Simulation summary

## MgYPd in P-62m, Cd atom occupying a Mg lattice site, 1 in 9
DFT (LDA) results
density of electronic states g(E) within roughly 0.4 eV on either side of the Fermi level: 0.745 states/eV per atom

## HfNbZn<sub>2</sub> in P4/mmm, Ta atom occupying a Hf lattice site, 1 in 8
DFT-PBEsol results
density of electronic states g(E) within roughly 0.4 eV on either side of the Fermi level: 0.625 states/eV per atom

## Hf<sub>5</sub>Si<sub>3</sub> in P6<sub>3</sub>/mcm, vanadium atom occupying a Si lattice site, 1 in 12
DFT-r2SCAN results
density of electronic states g(E) within roughly 0.4 eV on either side of the Fermi level: 0.539 states/eV per atom

## Sc4Ga3Ge in Pmm2, Si substituting for Ga (site 1 of 3), 1 in 12
DFT-HSE06 results
density of electronic states g(E) within roughly 0.4 eV on either side of the Fermi level: 0.536 states/eV per atom

## Fe<sub>6</sub>PtPdNi<sub>2</sub> in P4mm
WC results
density of electronic states g(E) within roughly 0.4 eV on either side of the Fermi level: 0.956 states/eV per atom
spin polarisation near the Fermi level: -40.45 %
maximum site-projected spin moment: 2.775 μB

## Mo5Cr4 in I4/mmm, W substituting for Mo (14-fold site), 20% W
DFT-r2SCAN results
density of electronic states g(E) within roughly 0.4 eV on either side of the Fermi level: 0.664 states/eV per atom

## fluorite-type CoSi<sub>2</sub> in Fm-3m, Ga atom occupying a Co lattice site, 1 in 8
r²SCAN+rVV10 results
density of electronic states g(E) within roughly 0.4 eV on either side of the Fermi level: 0.213 states/eV per atom

## Zr<sub>6</sub>AuGa in Pm-3, neutral He interstitial, 32-atom cell
HISS results
density of electronic states g(E) within roughly 0.4 eV on either side of the Fermi level: 0.574 states/eV per atom

## Ti<sub>2</sub>ZnN MAX phase, Hg atom occupying a Zn lattice site, 25% Hg
DFT-HSE06 results
density of electronic states g(E) within roughly 0.4 eV on either side of the Fermi level: 0.335 states/eV per atom

## Mg<sub>2</sub>Pt<sub>6</sub>B in P4/mmm
DFT-r2SCAN results
density of electronic states g(E) within roughly 0.4 eV on either side of the Fermi level: 0.495 states/eV per atom

## Sc<sub>2</sub>PBi in R-3m, neutral O interstitial, 28-atom cell
DFT-PBEsol results
density of electronic states g(E) within roughly 0.4 eV on either side of the Fermi level: 0.495 states/eV per atom

## Zr<sub>6</sub>FeAs<sub>2</sub> in P-62m, Pb atom occupying an As lattice site, 1 in 6
MS1 results
density of electronic states g(E) within roughly 0.4 eV on either side of the Fermi level: 0.912 states/eV per atom